First-principles data

Q: What does vdW-DF2 give for the tetragonal Ca5Sr4Ba4(100) surface (space group I4/m) (22.2 Å thick film)?
A: The vacuum work function is 2.69 eV.

Task: estimate the r²SCAN result for the orthorhombic Al6Cu2RuW(010) surface (space group Amm2) (4.3 Å thick film).
Answer: vacuum work function 4.28 eV

Q: What does HSE06 give for the tetragonal ScBaAs(101) surface (space group P4/nmm) (11.9 Å thick film)?
A: The vacuum work function is 2.27 eV.

Q: What does PBEsol give for a (001) film of Pt2Rh (ca. 12 Å thick)?
A: The vacuum work function is 5.54 eV.

Q: What does vdW-DF-cx give for the hexagonal hafnium nitride(10-10) surface (space group P63/mmc) (5.4 Å thick film) (remark: doubtful)?
A: The vacuum work function is 3.40 eV.
In the lab, HfN (Fm-3m) shows a work function of 3.7 eV.

Q: What does PBEsol give for the tetragonal La2Mg2Sb2N(001) surface (space group I4/mmm) (8.0 Å thick film)?
A: The vacuum work function is 2.01 eV.

Q: What does r²SCAN give for the hexagonal Ga3RhIr2Mg3(10-10) surface (space group P-62m) (6.3 Å thick film)?
A: The vacuum work function is 4.27 eV.

Task: estimate the vdW-DF result for the trigonal Al2Cu3NiHf2(11-20) surface (space group P3m1) (8.3 Å thick film).
Answer: vacuum work function 4.18 eV

Task: estimate the HSE06 result for the hexagonal GaZnMn4C2(11-20) surface (space group P-6m2) (7.1 Å thick film) (remark: doubtful).
Answer: vacuum work function 3.98 eV

Task: estimate the PBEsol result for the cubic caesium hexachloroosmate(110) surface (space group Fm-3m) (10.8 Å thick film).
Answer: vacuum work function 5.20 eV

Q: What does WC give for the tetragonal Ru2Ta(001) surface (space group I41/amd) (18.0 Å thick film)?
A: The vacuum work function is 4.60 eV.

Task: estimate the HSE06 result for the trigonal NbTa2HfN4(11-20) surface (space group P3m1) (4.5 Å thick film).
Answer: vacuum work function 4.00 eV

Task: estimate the r²SCAN result for the (101) surface of Zr4PdAg (space group P4/mmm) (12.6 Å film).
Answer: vacuum work function 3.25 eV

Task: estimate the MS0 result for the tetragonal Mo5Ta4(110) surface (space group I4/mmm) (13.6 Å thick film).
Answer: vacuum work function 4.60 eV

Q: What does SCAN+rVV10 give for the (11-20) surface of BaGaAl (space group P-6m2) (8.9 Å film)?
A: The vacuum work function is 3.08 eV.

Q: What does r²SCAN give for a (11-20) film of In2AgNi2 (approx. thickness 9 Å, Au instead of the outermost Ag)?
A: The vacuum work function is 4.46 eV.

Task: estimate the HSE06 result for the (11-20) surface of Zr3C2 (space group R-3m) (5.0 Å film).
Answer: vacuum work function 3.03 eV

Q: What does HSE06 give for the monoclinic Hf2YCa3As6(010) surface (space group C2/m) (17.8 Å thick film)?
A: The vacuum work function is 4.70 eV.

Q: What does PBEsol give for the rhombohedral NiPdPtFe(11-20) surface (space group R3m) (8.0 Å thick film)?
A: The vacuum work function is 4.82 eV.

Task: estimate the PBEsol result for the orthorhombic InAg4Au(100) surface (space group Cmmm) (4.1 Å thick film) (remark: doubtful: the k-mesh, or the interpolation on it, may be too coarse).
Answer: vacuum work function 4.38 eV

Task: estimate the LDA result for the tetragonal ordered Zr0.75Ti0.25N(100) surface (space group I4/mmm) (11.2 Å thick film).
Answer: vacuum work function 2.87 eV

Task: estimate the r²SCAN result for the orthorhombic MoTiGe4(110) surface (space group F222) (8.5 Å thick film).
Answer: vacuum work function 4.28 eV

Q: What does r²SCAN give for the tetragonal Cu3Au5(110) surface (space group P4/mmm) (8.0 Å thick film)?
A: The vacuum work function is 4.95 eV.

Task: estimate the r²SCAN result for the (010) surface of TiAl5 (space group C2/m) (12.8 Å film).
Answer: vacuum work function 3.98 eV